Calculated properties

r²SCAN predicts that FeAsSe (No. 4) has a mean Bader basin volume (Fe) of 10.5 Å³, a mean Bader basin volume (As) of 17.7 Å³ and a mean Bader basin volume (Se) of 19.1 Å³.
r²SCAN predicts that silinaite (NaLiSi2O5·2H2O) has a mean Bader basin volume (Na) of 8.6 Å³, a mean Bader basin volume (Li) of 3.1 Å³, a mean Bader basin volume (H) of 1.9 Å³, a mean Bader basin volume (Si) of 2.8 Å³ and a mean Bader basin volume (O) of 17.6 Å³.
r²SCAN gives TiPt2Au (No. 123) a mean Bader basin volume (Ti) of 9.0 Å³, a mean Bader basin volume (Pt) of 18.9 Å³ and a mean Bader basin volume (Au) of 17.1 Å³.
r2SCAN+rVV10 gives LaGeBi (No. 63) a mean Bader basin volume (La) of 23.9 Å³, a mean Bader basin volume (Ge) of 28.2 Å³ and a mean Bader basin volume (Bi) of 32.8 Å³.
r2SCAN+rVV10 gives CsHg2Cl5 (No. 11) a mean Bader basin volume (Cs) of 37.0 Å³, a mean Bader basin volume (Hg) of 22.3 Å³ and a mean Bader basin volume (Cl) of 30.0 Å³.
r2SCAN+U predicts that AgScCr2O7 (No. 5) has a mean Bader basin volume (Ag) of 18.7 Å³, a mean Bader basin volume (Sc) of 8.6 Å³, a mean Bader basin volume (Cr) of 7.6 Å³ and a mean Bader basin volume (O) of 15.1 Å³.
r²SCAN gives BaAg2Zn3 (Cmcm) a mean Bader basin volume (Ba) of 28.2 Å³, a mean Bader basin volume (Ag) of 22.0 Å³ and a mean Bader basin volume (Zn) of 18.8 Å³.
r²SCAN predicts that Hf2TiIn (No. 123) has a mean Bader basin volume (Hf) of 21.2 Å³, a mean Bader basin volume (Ti) of 15.1 Å³ and a mean Bader basin volume (In) of 25.9 Å³.
r²SCAN gives La12MgIn3 (P4/mmm) a mean Bader basin volume (La) of 31.3 Å³, a mean Bader basin volume (Mg) of 30.5 Å³ and a mean Bader basin volume (In) of 40.9 Å³.
r2SCAN+U predicts that orthorhombic copper(II) tantalate (No. 47) has a mean Bader basin volume (Cu) of 9.4 Å³, a mean Bader basin volume (Ta) of 9.0 Å³ and a mean Bader basin volume (O) of 13.1 Å³.
r2SCAN+rVV10 gives InSnO2F (No. 99) a mean Bader basin volume (In) of 12.8 Å³, a mean Bader basin volume (Sn) of 22.1 Å³, a mean Bader basin volume (O) of 13.6 Å³ and a mean Bader basin volume (F) of 13.9 Å³.
r2SCAN+rVV10 gives Rb3SiS3 (C2/m) a mean Bader basin volume (Rb) of 28.6 Å³, a mean Bader basin volume (Si) of 9.4 Å³ and a mean Bader basin volume (S) of 37.4 Å³.
r²SCAN predicts that Zr3AuAl3 (No. 63) has a mean Bader basin volume (Zr) of 17.4 Å³, a mean Bader basin volume (Au) of 30.1 Å³ and a mean Bader basin volume (Al) of 17.5 Å³.
r2SCAN+rVV10 gives Ba5Zn3 (No. 123) a mean Bader basin volume (Ba) of 39.3 Å³ and a mean Bader basin volume (Zn) of 41.2 Å³.
r²SCAN predicts that Mg3Cd(CO3)4 (No. 155) has a mean Bader basin volume (Mg) of 4.7 Å³, a mean Bader basin volume (Cd) of 14.6 Å³, a mean Bader basin volume (C) of 2.8 Å³ and a mean Bader basin volume (O) of 13.4 Å³.
r²SCAN predicts that Ho2HfS5 (No. 62) has a mean Bader basin volume (Ho) of 14.9 Å³, a mean Bader basin volume (Hf) of 12.1 Å³ and a mean Bader basin volume (S) of 23.6 Å³.
r2SCAN+U+rVV10 gives HgFe2Cl6 (No. 14) a mean Bader basin volume (Hg) of 28.6 Å³, a mean Bader basin volume (Fe) of 11.2 Å³ and a mean Bader basin volume (Cl) of 30.2 Å³.
r²SCAN predicts that Cu10Te4S13 (No. 8) has a mean Bader basin volume (Cu) of 13.9 Å³, a mean Bader basin volume (Te) of 25.8 Å³ and a mean Bader basin volume (S) of 23.2 Å³.
r2SCAN+rVV10 gives C15H19CuN3O2 (No. 2) a mean Bader basin volume (N) of 11.0 Å³, a mean Bader basin volume (H) of 6.5 Å³, a mean Bader basin volume (Cu) of 11.0 Å³, a mean Bader basin volume (C) of 9.3 Å³ and a mean Bader basin volume (O) of 14.5 Å³.
r2SCAN+rVV10 predicts that C11H7Cl2NS (No. 4) has a mean Bader basin volume (C) of 10.2 Å³, a mean Bader basin volume (H) of 6.3 Å³, a mean Bader basin volume (N) of 16.2 Å³, a mean Bader basin volume (S) of 24.1 Å³ and a mean Bader basin volume (Cl) of 29.0 Å³.
r²SCAN gives Sr2YAu2 (No. 127) a mean Bader basin volume (Sr) of 20.7 Å³, a mean Bader basin volume (Y) of 29.7 Å³ and a mean Bader basin volume (Au) of 38.9 Å³.
r2SCAN+U predicts that AgMnF4 (No. 109) has a mean Bader basin volume (Ag) of 20.1 Å³, a mean Bader basin volume (Mn) of 8.3 Å³ and a mean Bader basin volume (F) of 14.3 Å³.
r²SCAN predicts that Pd4SbTe (No. 36) has a mean Bader basin volume (Pd) of 18.1 Å³, a mean Bader basin volume (Sb) of 18.4 Å³ and a mean Bader basin volume (Te) of 27.5 Å³.
r2SCAN+U gives Sr2LaMoO6 (No. 14) a mean Bader basin volume (Sr) of 16.9 Å³, a mean Bader basin volume (La) of 18.1 Å³, a mean Bader basin volume (Mo) of 9.4 Å³ and a mean Bader basin volume (O) of 14.6 Å³.
r²SCAN gives BaSc(AsO4)2 (No. 12) a mean Bader basin volume (Ba) of 24.7 Å³, a mean Bader basin volume (Sc) of 8.4 Å³, a mean Bader basin volume (As) of 8.0 Å³ and a mean Bader basin volume (O) of 17.1 Å³.
r²SCAN predicts that Ca3ZrRh4 (No. 123) has a mean Bader basin volume (Ca) of 12.6 Å³, a mean Bader basin volume (Zr) of 13.2 Å³ and a mean Bader basin volume (Rh) of 25.4 Å³.
r²SCAN gives VCoGa5 (No. 123) a mean Bader basin volume (V) of 11.6 Å³, a mean Bader basin volume (Co) of 13.2 Å³ and a mean Bader basin volume (Ga) of 15.6 Å³.
r²SCAN gives Rb3Be2PaO6 (No. 164) a mean Bader basin volume (Rb) of 26.2 Å³, a mean Bader basin volume (Be) of 1.7 Å³, a mean Bader basin volume (Pa) of 15.6 Å³ and a mean Bader basin volume (O) of 17.7 Å³.
r2SCAN+rVV10 gives BiGeTe3 (No. 11) a mean Bader basin volume (Bi) of 26.4 Å³, a mean Bader basin volume (Ge) of 20.1 Å³ and a mean Bader basin volume (Te) of 37.2 Å³.
r²SCAN predicts that Zr2Rh2Zn (No. 71) has a mean Bader basin volume (Zr) of 14.6 Å³, a mean Bader basin volume (Rh) of 21.9 Å³ and a mean Bader basin volume (Zn) of 14.9 Å³.
r2SCAN+rVV10 predicts that C19H12ClN5O2S (No. 2) has a mean Bader basin volume (C) of 9.4 Å³, a mean Bader basin volume (H) of 6.0 Å³, a mean Bader basin volume (O) of 13.9 Å³, a mean Bader basin volume (N) of 15.2 Å³, a mean Bader basin volume (S) of 23.6 Å³ and a mean Bader basin volume (Cl) of 30.0 Å³.
r2SCAN+rVV10 gives C17H15NS (No. 4) a mean Bader basin volume (C) of 10.8 Å³, a mean Bader basin volume (H) of 6.5 Å³, a mean Bader basin volume (N) of 15.0 Å³ and a mean Bader basin volume (S) of 26.0 Å³.